a shorted capacitor of wurtzite Al0.67Sc0.33N (0001) between Ti-ended TiN(111) electrodes, 12 cation planes thick, ordered alloy with zigzag chains of the rarer cation, rock-salt TiN strained to fit the film, abrupt single-domain model, planes counted from the interface that the polarization points away from
functional: r2SCAN+rVV10
remark: not checked against measurements; the electrode is strained by up to 5.6%
local density of states at the Fermi energy in cation plane 7: 5e-06 per eV per cation
local density of states at the Fermi energy in cation plane 8: 2.6e-05 per eV per cation
local density of states at the Fermi energy in cation plane 9: 0.00020 per eV per cation
local density of states at the Fermi energy in cation plane 10: 0.0010 per eV per cation
local density of states at the Fermi energy in cation plane 11: 0.0070 per eV per cation
local density of states at the Fermi energy in cation plane 12: 0.024 per eV per cation

short-circuited Mo(110)/Hf$_{0.5}$Zr$_{0.5}$O$_2$(001)/Mo(110) capacitor with a polar Pca2_1 film, 8 cation planes thick, ordered alloy, bcc Mo strained to fit the film, abrupt single-domain model, polarization counted from cubic fluorite, with 1/2 O removed and 1/2 F added for each outermost cation at its top interface, polarized toward the top interface, planes counted from the interface that the polarization points away from
functional: r2SCAN+rVV10
remark: not checked against measurements
local density of states at the Fermi energy in cation plane 7: 0.0083 per eV per cation
local density of states at the Fermi energy in cation plane 8: 0.20 per eV per cation

(0001)-oriented wurtzite Al$_{0.75}$Sc$_{0.25}$N between short-circuited carbon-terminated TaC(111) electrodes, 8 cation planes thick, ordered alloy with zigzag chains of the rarer cation, rock-salt TaC strained to fit the film, abrupt single-domain model, planes counted from the interface that the polarization points away from
functional: r2SCAN+rVV10
remark: not checked against measurements
local density of states at the Fermi energy in cation plane 7: 0.00090 per eV per cation
local density of states at the Fermi energy in cation plane 8: 0.0055 per eV per cation

WZ GaN(0001) between Mo-terminated MoN(0001) plates with no voltage across them, 8 cation planes thick, NiAs-type MoN strained to fit the film, single domain, planes counted from the interface that the polarization points away from
functional: r2SCAN+rVV10
remark: not checked against measurements; an interface reacted
local density of states at the Fermi energy in cation plane 7: 0.0064 per eV per cation
local density of states at the Fermi energy in cation plane 8: 0.066 per eV per cation